compound  space group  case  theory  wavenumber below which vibrational modes carry 50% of the heat current [cm^-1]  wavenumber below which vibrational modes carry 90% of the heat current [cm^-1]
lithium neodymium titanium oxide (LiNdTiO4)  P4/nmm  temperature: 300 K  DFT (r2SCAN)  67  362
Ba2Bi2O2Se3  C2/m  temperature: 600 K  r2SCAN+rVV10  38  296
LaYTe3  Cmcm  at 300 K  r2SCAN+rVV10  47  133
zinc beryllium telluride (Zn3BeTe4)  P-43m  temperature: 300 K  r2SCAN+rVV10  36  79
SnSi2O6  C2/c  temperature: 600 K  DFT (r2SCAN)  73  294
delta-chromium  -  temperature: 600 K  DFT (r2SCAN)  174  270
tetradymite-type Sb2Te2Se  -  temperature: 300 K  r2SCAN+rVV10  32  103
copper aluminum chromium selenide (CuAlCr4Se8)  F-43m  temperature: 300 K  DFT (r2SCAN)  44  88
ZrP2S6  P42/m  at 300 K  DFT (r2SCAN)  35  91
ordered In0.75Ga0.25P  P-43m  temperature: 600 K  DFT (r2SCAN)  50  97
La2EuS4  I-42d  at 300 K  DFT (r2SCAN)  36  95
Ca3Cu2O5  Immm  at 600 K  DFT (r2SCAN)  115  288
Ba4PdP2  I-42d  at 600 K  r2SCAN+rVV10  29  81
L21 Co2FeAl  -  temperature: 300 K  DFT (r2SCAN)  160  232
LiSr2(CN2)I3  Fd-3m  temperature: 300 K  DFT (r2SCAN)  31  80
pyrochlore dysprosium stannate  -  temperature: 300 K  DFT (r2SCAN)  48  209
rubidium palladium selenide (Rb2PdSe2)  Immm  temperature: 300 K  r2SCAN+rVV10  40  88
tetragonal BiOCl  P4/nmm  at 600 K  r2SCAN+rVV10  57  359
La3CuGeS7  P6_3  temperature: 300 K  DFT (r2SCAN)  37  76
CaP (calcium monophosphide)  P-62m  temperature: 300 K  DFT (r2SCAN)  98  194
Ge(SeO3)2  P2_1/c  temperature: 300 K  DFT (r2SCAN)  53  136
ordered CrSe1.5S0.5  P3m1  temperature: 600 K  r2SCAN+rVV10  70  119
titanium nickel tin antimonide (Ti2Ni2SnSb)  I-42d  temperature: 600 K  DFT (r2SCAN)  73  134
ordered Sr0.2Ca0.8Te  I4/mmm  temperature: 300 K  r2SCAN+rVV10  45  93
yttrium copper selenide (YCuSe2)  P3m1  temperature: 300 K  DFT (r2SCAN)  35  72
ordered W0.75Mo0.25Se2  P-6m2  temperature: 600 K  r2SCAN+rVV10  69  113
GaGeMoO6  P42nm  at 600 K  r2SCAN+U  97  248
NaCa2Al2(PO4)2(OH)F4·2H2O  P21/m  at 600 K  DFT (r2SCAN)  66  227
BaFe2(P2O7)F2  Pmmn  temperature: 300 K  r2SCAN+U  50  234
sarcopside-type nickel phosphate  -  temperature: 600 K  r2SCAN+U  74  161
strontium iron oxide (Sr3Fe2O5)  Immm  temperature: 300 K  r2SCAN+U  75  220
alpha-copper indium diselenide  -  temperature: 300 K  DFT (r2SCAN)  25  65